Simulation summary

Q: What does r2SCAN on r2SCAN+rVV10 geometries give for a surface Co atom (bonded to 7 Si, and to Ti of the adsorbate; 0.7 Å below the adsorbate-free surface's top heavy atom) beside intact adsorbed Ti(OMe)4 on bare CoSi2(111), ending in a Si-Co-Si trilayer (coverage 0.91 per nm²)?
A: The ground-state q_Bader(Co) is -1.42 e and the final-state partial charge on Co from Bader analysis, including the charge of the core hole is -1.12 e.

Task: estimate the r2SCAN on r2SCAN+rVV10 geometries result for a Co atom (in C8H17CoN2; bonded to 2 N, and to 2 O of the surface) of the adsorbed product of the step O-H* + Co(iPr-amd)2 → O-Co(iPr-amd)* + HiPr-amd (iPr-amd = N,N'-diisopropylacetamidinato) on α-cristobalite SiO2(101) with 4.9 single silanols per nm² (coverage 0.61 per nm²) (remark: the product may have lower forms; less sure, as electrons probably drifted into a level that the hole pulls down).
Answer: final-state partial charge on Co from Bader analysis, including the charge of the core hole 1.09 e, Co local magnetic moment (spin part, with core hole) 1.50 μB and ΔN_Bader of the adsorbate (core-hole state minus ground state, overestimates charge transfer) 0.28

Q: What does r2SCAN on r2SCAN+rVV10 geometries give for a Co atom (in C2CoNO3; bonded to N and 2 C, and to O of the surface) of the adsorbed product of the step Co(CO)3(NO) → Co(CO)2(NO)* + CO on HfO2(-111) (monoclinic, hydroxylated, 2.3 terminal OH nm⁻² + 2.3 bridging OH nm⁻²) (θ = 0.76 nm⁻²) (remark: the product may have lower forms; less sure, as electrons probably drifted into a level that the hole pulls down)?
A: The final-state partial charge on Co from Bader analysis, including the charge of the core hole is 0.61 e and the ΔN_Bader of the adsorbate (core-hole state minus ground state, overestimates charge transfer) is 0.22.

Q: What does r²SCAN give for one Co interstitial in carbon-doped oxide (SiCOH) with one in four bridges being CH2 (charge state +2, ground-state site in each structural model, averaged over models) (remark: the glass is a bond-switching model)?
A: The Bader charge on the Co atom is 1.39 e and the spin moment of the whole cell (N↑ − N↓) is 3 μB.

Task: estimate the r²SCAN result for cleavage through a sheet of Co on Ru sites in the (0001) plane of Ru in P63/mmc (5.26 Co per nm² or 1 per 3 primitive cells of the plane, neutral cell, cut between atomic planes 2.13 Å apart, with Co on the relaxed surface after cleaving).
Answer: Bader charge on Co 0.18 e, closest Co-Ru contact 2.567 Å, height of cobalt relative to the outermost substrate atom 0.00 Å and Co site moment, m(Co) 1.98 μB